Simulation summary

Crystal, Space group, Method, Result
TaNbV2Ni2, Amm2, r2SCAN meta-GGA, bulk modulus B 216 GPa
Ta2Ru3In, P4/mmm, r2SCAN meta-GGA, mean atomic volume 16 Å3/atom
Cs2InVBr6, Fm-3m, HSE06 hybrid DFT, magnitude of the largest V magnetic moment within atomic spheres 1.89 μB
cobalt(II) pyrophosphate, P2_1/c, r²SCAN+U shifted to the HSE06 gap, refractive index in the long-wavelength limit 1.73; optical dielectric constant 2.99; optical constant n at 589 nm 1.75; long-wavelength Δn 0.027; birefringence Δn at 589 nm 0.030; Abbe value 59
CaLaCo2Ge4, Amm2, r2SCAN meta-GGA, ⟨q_Bader⟩(Ca) 1.40 e; ⟨q_Bader⟩(La) 1.50 e; ⟨q_Bader⟩(Co) -0.41 e; ⟨q_Bader⟩(Ge) -0.52 e
Zr2Pt4Al3, Cmce, r2SCAN meta-GGA, number of 4d electrons per zirconium atom in filled states 2.9; Zr 4d-band center vs. E_F (occupied states) -2.63 eV; number of 5d electrons per platinum atom in filled states 9.0; Pt 5d-band center vs. E_F (occupied states) -4.18 eV; number of 3p electrons per aluminum atom in filled states 2.3; Al 3p-band center vs. E_F (occupied states) -4.08 eV
Ca2Au4Ga3Sn, P-4m2, r2SCAN meta-GGA, bulk modulus B 79 GPa
Y2Cu3Ga5, Ibam, r2SCAN meta-GGA, density of states at the Fermi level 0.35 per eV per atom
MnSn(PO4)2, P21/m, r²SCAN+U, electron density-of-states effective mass 0.64 m0; CB effective density of states at 300 K 1.3e+19 cm⁻³; spacing of the two lowest conduction bands in the spin channel of the CBM 1.01 eV; density-of-states mass m_d* for holes 19 m0; effective DOS N_v (T = 300 K) 2.1e+21 cm⁻³; VB1–VB2 splitting in the spin channel of the VBM 0.14 eV
MgIrZn2, I4/mmm, r2SCAN meta-GGA, shortest Mg–Ir bond length 2.69 Å; smallest zinc–zinc separation d_min 2.69 Å
Ru6GaAl5, Immm, r2SCAN meta-GGA, ρ × λ (worst axis) 7.07 ×10⁻¹⁶ Ω m²
Y4Pd15In, P4/mmm, r2SCAN meta-GGA, imaginary part of the interband dielectric function at 0.5 eV 59; imaginary part of the interband dielectric function at 0.75 eV 23; imaginary part of the interband dielectric function at 1 eV 15; imaginary part of the interband dielectric function at 1.25 eV 12; imaginary part of the interband dielectric function at 1.5 eV 13; imaginary part of the interband dielectric function at 2 eV 19
CsRb2Pb2F7, C2/m, r2SCAN meta-GGA, splitting of the top two valence bands 0.44 eV
In3Sn2, R-3m, r2SCAN meta-GGA, density of states at the Fermi level 0.49 per eV per atom
LiBePO4, I-4, HSE06 hybrid DFT, calculated band gap 8.6 eV
Be3(PO4)2·2H2O, C2/c, r2SCAN meta-GGA, hole effective mass along [010] 5.2 m0; hole mass 16° off the ab-plane normal 12 m0; hole effective mass at 16 degrees from the crystallographic a direction 24 m0